Computed values

When SnCd2STe2 (space group P-3m1) is calculated with DFT (LDA), the density of states within about 0.2 eV of the Fermi level is 0.169 states/eV per atom. We ran DFT-PBEsol on MoRu8 intermetallic (space group No. 139) and found that its density of states within about 0.2 eV of the Fermi level is 1.073 states/eV per atom.